Calculated properties

Calculations on an O atom (bonded to 2 Ga and 1 Zn; 2.76 Å from the defect) at an O vacancy holding one H (charge +1; as H on metal; the missing O was bonded to 1 Ga and 2 Zn; nearest metals Ga at 1.6 Å, Zn at 2.0 Å, Zn at 2.1 Å, Zn at 3.4 Å and Ga at 3.6 Å) in InGaZnO4 in a low-density amorphous state at 5.24 g/cm³ with HSE06 on r²SCAN geometries (remark: such values missed their lab check; a learned potential made the glass) yield a nuclear quadrupole coupling constant C_Q of ¹⁷O of 5.56 MHz.